First-principles data

[PBEsol] trigonal Cd3Hg3Se2Te4 [#156], Ag_Cd defect (next to 3 Se and 1 Te), 1/9 substitution: substitution energy E_sub = 1.29 eV
[LDA] tetragonal SrBiS2F [#129], isolated sheet, layer count 1: electron affinity = 4.68 eV
[PBE] ZnAl6SiN8 [Pm], neutral N vacancy (site 6 of 6), 32-atom cell: total spin moment m_s of the cell = 1 μ_B, max. atomic spin moment m_s = 0.074 μ_B
[PET-OMat-S (machine-learned potential)] AlBN2, isolated sheet (remark: doubtful: the cell and its end members may not have kept one structure): mixing energy relative to isostructural BN and AlN sheets = 266.9 meV atom⁻¹
[PBE] (11-20) hexagonal KCaCO3F surface [#187], slab thickness = 5.2 Å: E_surf = 0.40 J m⁻²
[PBEsol] rhombohedral InGaTe2 [#166], Pb_In defect, 1/7 substitution: substitution energy E_sub = 0.23 eV
[PBE] PtNiGeSi [P21/m], (010) surface, 7.2 Å film: average nearest-neighbor distance ⟨d_NN⟩ = 2.330 angstrom, slab thickness between the outermost nuclei = 5.729 angstrom, separation of the closest pair of atoms = 2.260 angstrom
[PET-OMat-S (machine-learned potential)] (11-20) rhombohedral CdHgSTe surface [#160], slab thickness = 6.6 Å: E_surf = 0.15 J m⁻²
[PBE] (1 0 0) orthorhombic Ni2GeSi surface [#31], slab thickness = 8.5 Å: density of electronic states g(E) within roughly 0.2 eV on either side of the Fermi level = 0.472 states/eV per atom
[PBEsol] triclinic SnGe2CSi8 [#1]: formation enthalpy = 0.18 eV/atom
[PBEsol] (1 1 0) orthorhombic TiVGe2Si2 surface [#22], slab thickness = 6.2 Å: calculated VBM–CBM gap = 0.00 eV
[r²SCAN] orthorhombic ScAlN2 [#25]: formation enthalpy = -1.73 eV/atom
[PBEsol] trigonal Co2NiSi6 [#164], As_Si defect (next to 1 Co and 3 Ni), 1/24 substitution: a-axis length = 3.786 angstrom, length of lattice vector c = 9.224 angstrom, ⟨d_NN⟩ (dopant site, 4-fold coordination) = 2.339 angstrom, atomic volume change ΔΩ/Ω_0 = 1.070 %
[PBE] rhombohedral YInO3 [#155], P_O defect (site 1 of 2), 1/18 substitution: a-axis length = 5.709 angstrom, length of lattice vector c = 15.94 angstrom, ⟨d_NN⟩ (dopant site, 4-fold coordination) = 2.792 angstrom, atomic volume change ΔΩ/Ω_0 = 6.137 %
[HSE06@PBE] wulfenite (PbMoO4) [#88]: calculated VBM–CBM gap = 4.17 eV
[WC] (11-20) rhombohedral Zn5Se2Te3 surface [#160], slab thickness = 8.5 Å (remark: doubtful: it includes the strain energy of another functional's geometry): E_surf = 0.36 J m⁻²
[PBE] (11-20) rhombohedral GaAlO3 surface [#161], slab thickness = 7.3 Å: electron affinity = 4.84 eV
[GFN1-xTB (tight binding)] ZrS2, Se_S defect in a sheet, 1/24 substitution: calculated max. energy gap near E_F = 1.032 eV, calculated gap between the highest occupied and lowest unoccupied levels = 1.032 eV
[PBE] AuGaTe2 [R3m], (11-20) surface, 6.8 Å film: calculated smallest direct gap = 0.362 eV
[PBEsol] tetragonal SrPd2Ge2 [#139], La_Sr defect, 1/5 substitution (remark: doubtful: it includes the strain energy of another functional's geometry): substitution energy E_sub = -0.47 eV
[PBEsol] (0 0 1) monoclinic YNbO4 surface [#13], slab thickness = 7.9 Å: average nearest-neighbor distance ⟨d_NN⟩ = 1.934 angstrom, slab thickness between the outermost nuclei = 7.207 angstrom, separation of the closest pair of atoms = 1.831 angstrom
[MACE-MPA-0 (machine-learned potential)] MgZn3O4 [P3m1], neutral Li interstitial, 32-atom cell, from the pure elements: formation enthalpy = 0.08 eV
[MACE-MPA-0 (machine-learned potential)] (0001) hexagonal Mn3Sn surface [#194], slab thickness = 6.4 Å: E_surf = 1.22 J m⁻²
[PBE+D3(BJ)] trigonal VS2 [#164], isolated sheet, 5 layers thick: average nearest-neighbor distance ⟨d_NN⟩ = 2.331 angstrom, geometric thickness (center to center of the outermost atoms) = 25.44 angstrom, mean layer spacing = 5.621 angstrom
[LDA] (11-20) rhombohedral Pb2PF surface [#166], slab thickness = 8.3 Å: electron affinity = 3.97 eV
[SevenNet-0 (machine-learned potential)] (0 1 0) orthorhombic Si3Ge surface [#44], slab thickness 19.3 Å, H-passivated: surface energy γ relative to the bulk crystal and gas-phase H2 = 0.009 J m⁻²
[PBEsol] BiSbSe3, I_Se defect (next to 3 Sb) in a sheet, 1/21 substitution: a-axis length = 4.102 angstrom, geometric thickness (center to center of the outermost atoms) = 7.206 angstrom, ⟨d_NN⟩ (dopant site, 3-fold coordination) = 3.188 angstrom, change in the in-plane area per atom = 2.265 %
[PBEsol] (10-10) trigonal Sn3SeTe2 surface [#164], slab thickness = 7.6 Å: VBM depth below vacuum = 4.85 eV
[WC] (11-20) rhombohedral YAlO3 surface [#167], slab thickness = 5.3 Å (remark: doubtful: it includes the strain energy of another functional's geometry): E_surf = 1.47 J m⁻²
[PET-OMat-S (machine-learned potential)] (10-10) trigonal SnGe3 surface [#164], slab thickness 3.6 Å, H-passivated: surface energy γ relative to the bulk crystal and gas-phase H2 = 0.224 J m⁻²
[SCAN] 4H-SnS2, isolated sheet, 2 layers thick: electron affinity = 5.31 eV [measured: SnS2 (P-3m1): electron affinity = 4.16 eV (single crystal, 300 K, slight surface contamination, possible band bending, XPS and IPES)]
[r²SCAN] cubic perovskite KNiF3, O_F defect, O doping level: 16.7% (remark: not the ground state): total spin moment m_s of the cell = 4.999 μ_B, max. atomic spin moment m_s = 1.948 μ_B